Calculated properties

bare Mo(110), band of the up-and-down vibration of H bonded to three Mo (mixed with the in-plane vibration of H bonded to three Mo; one mode per cell) at the reacting site after the step OH* → O* + H* (earlier: OH is adsorbed alone), 1.1 nm² cell / r2SCAN+rVV10 (remark: not checked against measurements; the product may have lower forms) / per-cell infrared absorption intensity for light polarized normal to the surface: 1.1 km/mol
CHOH on Ir(211) at an initial Cp coverage of 1.6 nm⁻², periodic surface cell of 1.82 square nanometres / rev-vdW-DF2 (remark: this method missed its lab check on clean surfaces; the clean surface's cell may differ in width) / adsorption energy difference from the bare surface (positive if weaker): -0.01 eV
gaseous Zn(OH)(acac), name: (acetylacetonato)(hydroxo)zinc / binary-encounter-Bethe (BEB) theory on G0W0 levels//ωB97X-D3(BJ) (remark: not checked against measurements) / Maxwellian EII rate coefficient at kT_e = 2 eV: 3.8e-16 m³/s / Maxwellian EII rate coefficient at kT_e = 3 eV: 3.1e-15 m³/s / Maxwellian EII rate coefficient at kT_e = 5 eV: 2.1e-14 m³/s / Maxwellian EII rate coefficient at kT_e = 10 eV: 1.2e-13 m³/s
near-interface Si dangling bond with one Si–Si and two Si–O back bonds in a stack of SiO2 on Si0.75Ge0.25(110) coherently strained to Si, 1.4 Å into the amorphous SiO2 from interface 1, total charge 0, reaction: Si-F + H2O → Si-OH + HF / r2SCAN+rVV10 (remark: one path at one site in one model; an end point may not be fully relaxed; more than one step, with one saddle converged; not checked against measurements) / reverse energy barrier: 0.93 eV
Co/Si-terminated CoSi2(110) with F in a subsurface interstitial position, F coverage 4.9 atoms/nm² (4 per cell), most weakly bound atom at its most stable subsurface site within 2.15 Å of the surface, the rest staying adsorbed / RPBE on rescaled rev-vdW-DF2 geometries (remark: the same calculation in rev-vdW-DF2 missed its lab check on pure metals; metastable, as a structure with a displaced host atom lies over 1 eV lower) / energy referenced to fluorine adsorbed on the surface: 3.77 eV
bare Al(111) surface, C atom (in CH3; bonded to 3 H, and to Al of the surface) of the adsorbed product of the step AlMe3 → AlMe2* + Me*, 0.91 nm⁻² coverage / RPBE ΔSCF on r2SCAN+rVV10 geometries (remark: not checked against measurements; the product may have lower forms) / ΔBE(C 1s) vs. C bonded to 3 H and Al in AlMe3(g) (adsorbate-free surface work function added): -2.32 eV
indium zinc oxide (amorphous, 1 In per 2 Zn), O atom (bonded to 2 In and 2 Zn at 1.98 to 2.22 Å), defect-free, melt-quenched sample 6 / HSE06 on r2SCAN geometries (remark: such values missed their lab check; a learned potential made the glass; the sign means little, as η is near 1) / C_Q (e²qQ/h) of ¹⁷O: -2.89 MHz
Y:HfO2 (polar Pca2_1, 12.5% cation substitution, dopants clustered on adjacent sites, compensating vacancies on 3.12% of O sites), no applied stress, Hf28Y4O62 supercell, polarization reversed uniformly by way of the tetragonal phase / r2SCAN+rVV10 (remark: not checked against measurements) / ferroelectric switching barrier: 32.4 meV per formula unit / relative energy of the reversed state (initial state = 0, dopants not redistributed): 18.0 meV per formula unit
fluorine at the coincidence-lattice interface between Ru(0001) and the Si-terminated (111) face of cubic 3C-SiC, Γ = 1/0.76 atoms/nm², 4:3 interface supercell, twisted by 30°, SiC lattice strained 1.4% and 1.4% / RPBE (remark: not checked against measurements; an idealized interface, with no sites tried inside the SiC) / segregation energy at the preferred site with respect to the substitutional position in bulk Ru (negative = exothermic): -2.90 eV
Rh(acac)(CO)2 adsorbed on Rh(211) precovered with 5.6 CH3 per nm², 1.78 nm² cell, acac: acetylacetonate / r2SCAN+rVV10//rev-vdW-DF2 (remark: the same calculation in rev-vdW-DF2 missed its lab check on clean surfaces; an adsorbed state may be short-lived; the slab's lower magnetic state isn't used) / adsorption energy difference from the bare surface (positive if weaker): 1.80 eV
SiCl3 adsorbate on Si-terminated NiSi2(111) bearing 15.6 Ni atoms nm⁻², periodic surface cell of 1.15 square nanometres / optB88-vdW//rev-vdW-DF2 (remark: the same calculation in rev-vdW-DF2 missed its lab check on clean surfaces) / formation energy relative to HCl(g), SiH4(g) and H2(g): -4.18 eV / adsorption energy difference from the bare surface (positive if weaker): -0.70 eV
non-crystalline In–Ga–Zn oxide with [In]:[Ga]:[Zn] = 4:1:1, O atom (bonded to 2 Ga and 2 Zn at 1.83 to 2.41 Å), defect-free, melt-quenched sample 5 / r2SCAN (remark: such values missed their lab check; a learned potential made the glass) / C_Q (e²qQ/h) of ¹⁷O: -3.96 MHz / electric-field-gradient (EFG) asymmetry η: 0.69
Zn substituting for Al near the a-Al2O3/a-InGaZnO4 interface, d = 0.4 Å from interface 2 into a-Al2O3, local coordination 4 × O / HSE06 (remark: one site in one model; involves a charge at which the stack's own anions bond to each other; this method missed its lab check) / defect level (+1/-1) above EV of a-InGaZnO4: 1.20 eV / EC − Et (+1/-1, a-InGaZnO4): 1.42 eV / defect level (+1/-1) above EV of a-Al2O3: 1.06 eV / EC − Et (+1/-1, a-Al2O3): 4.38 eV
free-standing graphene with a divacancy and a single Br atom / RPBE-D3(0) on r2SCAN+rVV10 geometries (remark: barely checked against measurements) / energy released on binding the free atom at its most stable site: 0.96 eV / relative energy at the most stable site, ½ Br2 reference: 0.16 eV / ΔE_trap at the deepest site (relative to a pristine-sheet adatom, negative if trapped): -0.16 eV
the reaction Ru(cod)(CO)3* → Ru(cod)(CO)2* + CO* on Ru(0001) precovered with 1.3 cod per nm², 1.59 nm² cell, cod: 1,5-cyclooctadiene / optB88-vdW//rev-vdW-DF2 (remark: the same calculation in rev-vdW-DF2 missed its lab check on clean surfaces' barriers; no saddle, as the path falls straight to the products; the top lies below the separated reactants or products) / E_max of the proposed path vs. gas-phase reactant: -4.07 eV
α-BeO, silver replacing beryllium / DD-RSH-CAM (remark: this method missed its lab check on levels) / ZPL of the conduction-band-to-defect transition (initial charge state 0): 7.61 eV / E_rel (e⁻ capture at q = 0): 1.25 eV / mean energy of the phonons coupled to electron capture by a center of charge 0: 101 meV / lower bound on the Huang–Rhys factor S for electron capture in charge state 0: 12.3 / classical energy barrier to non-radiative electron capture by the defect in charge state 0: 8.12 eV / emission maximum assuming radiative electron capture by a center of charge 0: 6.36 eV
cubic In2O3, defect pair of silicon incorporated on the indium sublattice and molybdenum incorporated on the indium sublattice (SiIn–MoIn), charge +2, spin 1, on the In site with 6 O at a mean 2.19 Å and the In site with 6 O at a mean 2.19 Å, about C1 symmetry, nucleus: In with 6 O at 2.11 to 2.35 Å, 3.42 Å from the atom with the most spin / HSE06 (remark: the isotropic part lacks core polarization) / isotropic hyperfine coupling constant a_iso for ¹¹⁵In: 76.2 MHz / ¹¹⁵In dipolar hyperfine coupling T (A∥ = A_iso + 2T): 1.63 MHz
RuSi (space group Pm-3m), dissolved Pt, rich limits set by the pure elements or spontaneous vacancies, ignoring other compounds / r2SCAN (remark: this method missed its lab check; may not be converged with the cell's size; this route is in doubt) / equilibrium activation energy Q for diffusion via Ru vacancies in the Ru-rich limit, measured from its lowest-energy site: 4.58 eV / equilibrium activation energy Q for diffusion via Ru vacancies in the Si-rich limit, measured from its lowest-energy site: 4.32 eV
a free-standing (-111) film of 6 cation layers cut from monoclinic (P21/c) Hf0.5Zr0.5O2, Hf and Zr in alternate planes, with 2 H2O taken up on each face, doped with 1 Si for Hf per 44 Å² cell, dopants in the outermost cation layer at the face with the higher vacuum level before doping / LDA on r2SCAN+rVV10 geometries (remark: not checked against measurements; includes a lasting rearrangement of the host; sensitive to the arrangement of H) / doping-induced change in the work function difference between faces (initially higher vacuum-level face minus initially lower): -0.28 eV
gallium zinc oxide (amorphous, 2 Ga per 1 Zn), Ga atom (bonded to 4 O; 3.66 Å from the defect) at an O vacancy (charge 0; the missing O was bonded to 2 Ga and 1 Zn; nearest metals Ga at 1.2 Å, Ga at 1.5 Å, Zn at 2.7 Å, Ga at 3.5 Å and Zn at 3.6 Å) / r2SCAN (remark: such values missed their lab check; a learned potential made the glass; includes a lasting rearrangement of the glass) / ⁷¹Ga quadrupolar coupling constant C_Q: -12.6 MHz / electric-field-gradient (EFG) asymmetry η: 0.42
GaSb (F-43m) with S on 6.25% of the Sb sites (1.1×10²¹ cm⁻³), periodic array of neutral dopants, at the undoped r2SCAN+rVV10 lattice, no spin-orbit coupling / TASK on r2SCAN geometries (remark: not checked against measurements) / dopant-induced VB edge shift (host-core reference): -0.172 eV / fraction of spectral weight preserved at the valence band edge: 91 % / sulfur character of the valence band edge: 1.9 % / shift of the conduction band minimum on doping, referenced to the host atomic cores: -0.474 eV / spectral weight retained by the conduction band edge: 83 % / atom-projected weight of S at the conduction band edge EC: 4.3 %
indium zinc oxide (amorphous, 2 In per 1 Zn), O atom (bonded to 3 In; 3.11 Å from the defect) at interstitial H (charge -1; as H on metal; nearest metals Zn at 1.6 Å, Zn at 2.2 Å, Zn at 2.7 Å, In at 2.8 Å and Zn at 3.0 Å) / LAK on r2SCAN geometries (remark: such values missed their lab check; a learned potential made the glass; usually not the lowest form at this charge; includes a lasting rearrangement of the glass) / C_Q (e²qQ/h) of ¹⁷O: 4.41 MHz
AlN, defect pair of hafnium incorporated on the aluminum sublattice and germanium incorporated on the aluminum sublattice (HfAl–GeAl), charge +1, spin 1/2, about C1 symmetry, nucleus: Al with 4 N at 1.88 to 1.89 Å, 3.16 Å from the atom with the most spin / HSE06 (remark: this charge is never the stable one; the isotropic part lacks core polarization) / ²⁷Al isotropic hyperfine coupling constant: 28.5 MHz / axial part b of the aluminum-27 hyperfine interaction (A∥ = A_iso + 2b): 1.96 MHz
cubic Cu (space group Fm-3m), P atom adsorption on the (111) surface, unreconstructed vicinal (332), close-packed B-type steps (triangular microfacet), terrace width 11.7 Å, one P per 7.6 Å of step length, P at a step site bound to 1 step-foot, 2 step-edge and 2 terrace Cu / PBEsol (remark: not checked against measurements) / E − E(most stable terrace site): -0.79 eV
α-cristobalite SiO2(101) with a single-silanol density of 4.9 nm⁻², band of the bend of OH bonded to Hf and Si (mixed with the Si-O stretch of OH bonded to Si; bend of OH bonded to Si; the higher in wavenumber of 2 such; 2 modes per cell) at the reacting site before the step Hf-O-H* + SiH(NMe2)3 → Hf-O-SiH(NMe2)2* + HNMe2 (earlier: HfCl4 binds at O-H and loses Cl as HCl, then H2O replaces the grafted group's Cl with OH, releasing HCl (three times)), slab model with a cell area of 1.6 nm² / PBEsol (remark: not checked against measurements) / per-cell infrared absorption intensity for light polarized normal to the surface: 230 km/mol
m-HfO2, defect pair of interstitial lithium and titanium incorporated on the hafnium sublattice (Li_{i}–Ti_{Hf}), charge 0, spin 1/2, about C1 symmetry, nucleus: O with 2 Hf at 2.04 to 2.12 Å, 1 Li at 2.10 Å and 1 Ti at 2.12 Å, 2.12 Å from the atom with the most spin / r2SCAN on HSE06 geometries / ¹⁷O quadrupole coupling constant: -1.28 MHz / Voronoi spin population of the atom: 0.016 electrons
van der Waals stack of 5 MoSe2 sheets in the order AbA, BcB, AbA, CaC, AbA, stacking order: bottom → top, anions: uppercase / rev-vdW-DF2 with spin-orbit coupling (remark: not checked against measurements) / valence band maximum at the Γ point with respect to the top-surface vacuum level: -5.192 eV / layer-resolved VBM weight (layer 1, numbered bottom to top): 11 % / layer-resolved VBM weight (layer 2, numbered bottom to top): 45 % / layer-resolved VBM weight (layer 3, numbered bottom to top): 33 % / layer-resolved VBM weight (layer 4, numbered bottom to top): 9 % / layer-resolved VBM weight (layer 5, numbered bottom to top): 1 %
4H-SiC (space group P63mc), defect pair of gallium incorporated on the silicon sublattice and fluorine incorporated on the carbon sublattice (GaSi–FC), 4H polytype, charge +1, spin 1/2, on the hexagonal site of Si and the quasi-cubic site of C, about C1 symmetry, nucleus: C with 4 Si at 1.85 to 1.89 Å, 1.85 Å from the atom with the most spin / r2SCAN on HSE06 geometries (remark: this charge is never the stable one; in a test radical the isotropic part was over 25% off the all-electron value) / isotropic ¹³C hyperfine coupling constant: 8.66 MHz / axial component b of the carbon-13 hyperfine tensor (A∥ = a + 2b): 3.63 MHz
Zr-substituted 2H-MoSe2 (P63/mmc, 4.17% of Mo replaced, N_Zr = 6.7×10²⁰ cm⁻³), layered bulk, neutral dopants in a periodic supercell, undoped r2SCAN+rVV10 lattice parameters, without SOC / TASK on r2SCAN+rVV10 geometries (remark: not checked against measurements; its carriers are neither clearly free nor bound) / energy shift on doping of the lowest component of the split conduction band minimum: -0.025 eV / unfolded spectral weight of the lowest component of the split conduction band minimum: 33 % / ΔEC on doping, 2nd-lowest sublevel of the split edge: 0.066 eV / unfolded spectral weight of the second-lowest component of the split conduction band minimum: 60 %
initially bare Si(111), with adatoms and rest atoms (2×2), after adsorbing 5.2 I per nm², removal of one surface atom as SiI2(g), 1.53 nm² cell / r2SCAN+rVV10 (remark: not checked against measurements; a rebuilt layer, which a real surface needn't reach; an upper bound) / removal energy of the most easily removed site found, with surface species providing any ligands: 3.72 eV
the gas-phase silylation Ti(CH3CH(CH3)O)4 + Si2H6 → Ti(CH3CH(CH3)O)3(SiH3) + SiH3OCH(CH3)2 / ωB97X-D3(BJ) / reacting Ti-O bond length in reactant 1: 1.80 Å / Mayer bond order (MBO) of the reactive Ti–O bond in the first reactant: 0.97 / Hirshfeld charge of Ti in the first reactant: 0.60 e / reacting Si–Si bond distance in reactant 2: 2.33 Å / bond order (Mayer) of the second reactant's Si-Si bond involved in the reaction: 0.95 / second reactant's Hirshfeld charge on the reaction-site silicon atom: 0.2 e
H3PO4-mediated Al–As bond scission in the AlAs model cluster Al(OH)2(H2O)-AsH2 in water, 3 added explicit waters, c(etchant) = 1 mol/L, via initial addition of the new group to the metal / ωB97M-V/SMD//B3LYP-D4 (remark: this method missed its lab check; the metal has fewer neighbors than in many solids, so may react far more easily than its film; the metal may hold too few waters; ωB97M-V's barriers on metals are below measured ones) / overall free-energy barrier ΔG‡ (25 °C, largest climb from the reactants or any earlier minimum): 56.1 kJ/mol / lg(k/s⁻¹) per bond from Eyring theory at 25 °C and c(etchant) = 1 mol/L: 3.0